Simulation summary

| compound | space group | theory | remark | result |
|---|---|---|---|---|
| VSnPtS6 | P3m1 | r2SCAN+rVV10 | - | calculated E_gap 0.00 eV |
| LiFeBr2I2 | C2 | PBEsol | doubtful | hole effective mass (harmonic mean over directions) 1.539 m_0 |